cubic Sc2PdAg (110) surface (Fm-3m), 4.7 Å thick film
functional: HSE06 hybrid DFT
E_vac − EF: 3.41 eV

tetragonal YFeIrSi2 (100) surface (I-4m2), 4.0 Å thick film
functional: r²SCAN+SOC
E_vac − EF: 4.01 eV

rhombohedral Sc4Au3Ge (10-10) surface (R-3m), 6.8 Å thick film
functional: r2SCAN meta-GGA
E_vac − EF: 3.45 eV

wolframite-type ferrous molybdate (110) surface, 10.7 Å thick film
functional: r2SCAN meta-GGA
remark: doubtful
E_vac − EF: 5.54 eV

Ti6CoCu5 (Cmm2), (010) surface, 19.4 Å film
functional: DFT (PBEsol)
E_vac − EF: 4.32 eV

rhombohedral GeSi3C (11-20) surface (R-3m), 7.2 Å thick film
functional: DFT-LDA
E_vac − EF: 4.77 eV

trigonal NbCoTe2 (P3m1), two-dimensional crystal, 2L
functional: rVV10
remark: doubtful
E_vac − EF: 4.86 eV

tetragonal Co8Sn (100) surface (I4/mmm), 11.3 Å thick film
functional: r²SCAN+rVV10
E_vac − EF: 4.27 eV

monoclinic HfSTe (P2/m), two-dimensional crystal, 2L
functional: r²SCAN+rVV10
E_vac − EF: 5.06 eV

Ag2Cu5 (R-3m), (11-20) surface, 5.3 Å film
functional: HSE06 hybrid DFT
E_vac − EF: 4.15 eV

hexagonal Pd6SnSb2 (10-10) surface (P-62m), 19.3 Å thick film
functional: DFT (PBEsol)
E_vac − EF: 4.67 eV

orthorhombic CaCuP2 (100) surface (Cmcm), 10.2 Å thick film
functional: r2SCAN meta-GGA
E_vac − EF: 3.89 eV

tetragonal Ba2O (100) surface (P4/nmm), 7.6 Å thick film
functional: DFT (PBEsol)
E_vac − EF: 2.08 eV

USi (Pnma), (010) surface, 5.2 Å film
functional: DFT (PBEsol)
E_vac − EF: 3.75 eV

orthorhombic Ti2CrCN2 (001) surface (Immm), 13.3 Å thick film
functional: optB88-vdW
E_vac − EF: 3.34 eV

monoclinic HfNb2Se6 (C2/m), two-dimensional crystal, 2L
functional: HSE06+D3(BJ)
E_vac − EF: 5.35 eV